Computed values

BiYTe3 [R-3m], start: r²SCAN
functional: GW (G0W0 from r²SCAN)
calculated bandgap: 1.25 eV

Rb3CuO2 [P42/mnm]
functional: an optimally tuned hybrid with spin-orbit coupling
calculated bandgap: 3.95 eV

Cr4Ba2SiAs3 [P4mm]
functional: DFT-PBE
calculated bandgap: 0.00 eV

Cs3FeSe3 [C2/m]
functional: r²SCAN+rVV10
calculated bandgap: 1.43 eV

manganese(III) oxide hydroxide [P21]
functional: DFT-r2SCAN
calculated bandgap: 0.70 eV

SnGaCuS4 [Imma]
functional: DFT-HSE06
calculated bandgap: 1.45 eV

LiBiO2 [C2/c]
functional: DFT-HSE06
calculated bandgap: 3.57 eV

PdGdSb [P63mc]
functional: DFT-PBE
calculated bandgap: 0.00 eV

PrRu2Ge2 [I4/mmm]
functional: DFT-PBE
remark: 4f levels left out
calculated bandgap: 0.00 eV

ordered ReTe0.5Se1.5 [P-1]
functional: DFT-HSE06
calculated bandgap: 1.51 eV

copper indium phosphorus selenide [P-31c]
functional: DFT-HSE06
calculated bandgap: 1.27 eV

RaThBr6 [C2/c]
functional: DFT-HSE06
calculated bandgap: 5.01 eV

thallium monofluoride [P213]
functional: DFT-HSE06
calculated bandgap: 3.76 eV

Ca3Cs2Ge8 [R-3]
functional: DFT-r2SCAN
calculated bandgap: 1.06 eV

ordered ZnTe0.8S0.2 [R3m]
functional: DFT-r2SCAN
calculated bandgap: 0.97 eV

MoLiO2 [F-43m]
functional: DFT-r2SCAN
calculated bandgap: 2.16 eV

AlSbO3 [R-3]
functional: DFT-HSE06
calculated bandgap: 3.90 eV

KAuTe2 [P4/mbm]
functional: DFT-HSE06
calculated bandgap: 1.21 eV

TaCu2LiSe4 [P-42m]
functional: DFT-HSE06
calculated bandgap: 2.43 eV

Ba8Au3 [R-3m]
functional: DFT-r2SCAN
calculated bandgap: 0.00 eV

CsLiSnSe2 [Pnma]
functional: DFT-HSE06
calculated bandgap: 1.12 eV

TcTiI2Cl6 [Cmmm]
functional: DFT-HSE06
calculated bandgap: 0.90 eV

RbK2Au3Sb2 [R-3m]
functional: r²SCAN+rVV10
calculated bandgap: 1.13 eV

MgLuBC2 [P4/nmm]
functional: DFT-r2SCAN
calculated bandgap: 0.00 eV